Crystal; Case; Theory; Remark; Result
amorphous Al2O3 with 7.2 OH per nm²; "reaction [C4H4N]* + MoCl5 → Cl* + [C4H4N]MoCl4 at a full inhibitor layer of pyrrole (bound by pyrrole + OH* → C4H4N* + H2O; 2.7 per nm²), 1.11 nm² cell"; HSE06-D3(BJ)//r²SCAN+rVV10; "not checked against measurements; its electronic state is in doubt; one patch of a glass that a learned potential made; the slab has a lower form"; reaction energy to the adsorbed products, relative to the separated reactants 0.17 eV
decomposition of surface-bound CO to atomic C and O on the aluminum-terminated (100) facet of RuAl; -; harmonic transition-state theory on RPBE//rev-vdW-DF2; -; "log10(k_1/s⁻¹), forward step, T = 200 °C 1.1; log10(k_1/s⁻¹), forward step, T = 300 °C 2.9; log10(k_1/s⁻¹), forward step, T = 400 °C 4.1; log10 of the reverse rate constant in s⁻¹ at 300 °C, per site at unit coverages 1.5; log10 of the probability of reaction per surface impingement from the gas at 300 °C -7.7"
δ′-Al3Li; after r2SCAN structural relaxation; PBEsol; -; "specific Sharvin conductance, (001) plane 0.936 ×10¹⁵ S/m²; specific Sharvin conductance, (110) plane 0.947 ×10¹⁵ S/m²; specific Sharvin conductance, (111) plane 0.921 ×10¹⁵ S/m²"
water-solvated [La(OH)3(H2O)5] complex; trigonal dodecahedral, S = 0; ωB97M-V/SMD//B3LYP-D4 with 12 explicit outer waters; -; average total IAO charge on the outer-sphere water molecules -0.21 e
ilmenite-structured GdAlO3; zero applied stress; r²SCAN+rVV10; "not checked against measurements; the ilmenite-type cell's phonons weren't tested"; E_rel (perovskite reference) 1170.4 meV per formula unit
a-HfO2/ML-WSe2; model's only O atom bonded to one H and one Hf in the amorphous HfO2 in a stack; PBEsol on HSE06+D3(BJ) geometries; "atoms' shifts narrowly missed their lab check; one small model of the interface"; initial-state O 1s chemical shift referenced to the mean peak position inside the amorphous HfO2 layer -0.76 eV
non-crystalline In–Ga–Zn oxide with [In]:[Ga]:[Zn] = 2:1:3; "Zn atom (bonded to 4 O; 3.49 Å from the defect) at interstitial H (charge -1; as a hydroxyl; nearest metals Zn at 2.5 Å, Zn at 2.6 Å, In at 2.7 Å, In at 2.9 Å and Zn at 2.9 Å)"; r2SCAN; "not checked against measurements; a learned potential made the glass; it may ionize in a larger cell; metals trap two of the electrons, and in HSE06 such forms are almost never as stable as charge +1; without the cell's charged background, about 0.2 eV higher per unit of positive charge; with the core hole its sign may differ"; "ΔE_B(Zn 1s, initial state) with respect to the pristine-film Zn average -0.12 eV; initial-state zinc 1s core-electron binding energy minus that of the same atom without the defect -0.08 eV"
CuAu-type InGaAs2; H_i–C_As complex, In and Ga in alternate (001) planes (the real alloy is mostly random), charge 0, atom: C with 1 H at 1.11 Å, 1 Ga at 2.00 Å and 2 In at 2.22 to 2.23 Å, part of the defect; HSE06 ΔSCF on r²SCAN geometries; "such values missed their lab check; one k-point can split like atoms by about 0.3 eV"; C 1s binding energy minus that of carbon substituting for arsenic in charge state -1 0.06 eV
aqueous cleavage of the Zn-O bond of Zn(OH)(H2O)2-OSn(OH)3 (a cluster model of an oxide of In, Ga, Zn or Sn, such as IGZO or ITO) by HF with H3O⁺; 3 additional explicit water molecules, 1 M preassociated etchant, incoming ligand binds to the metal first; ωB97M-V/SMD//B3LYP-D4; "this method missed its lab check; no saddle was found, so a constrained structure stands in for it; includes the metal's uptake of water; the metal may hold too few waters; forms with a further bridge, which can be much lower, were left out"; electronic energy of TS3 (Zn-O bond cleavage) relative to the separated reactants -185.4 kJ mol⁻¹
Na adatom on a free-standing 1H-WSe2 monolayer with a V_Se2 column vacancy (top and bottom Se of the same column missing); adatom at its binding site; r²SCAN+rVV10; -; "QTAIM charge of Na 0.88 e; atomic moment of sodium by Hirshfeld analysis 0.01 Bohr magnetons; net magnetic moment (spin) 1 Bohr magnetons; nearest-neighbour Na–W distance 3.28 Å"
SiClF2* on NiSi(010) (Ni/Si termination, cell with b < a < c); -; rev-vdW-DF2; this method missed its lab check; ΔE_form (ref. HF(g), SiH4(g), HCl(g), H2(g)) -4.18 eV
Cl_O in amorphous In-Ga-Zn-O (In:Ga:Zn = 1:3:2); in place of an O atom that had two Ga neighbors at 1.84 and 1.85 Å and one Zn neighbor at 1.99 Å; HSE06 (relaxed in HSE06); "a learned potential made the glass; not checked against measurements; one site in one model; includes a lasting rearrangement of the glass"; (-1/+1) defect level below the bottom of the conduction band -0.10 eV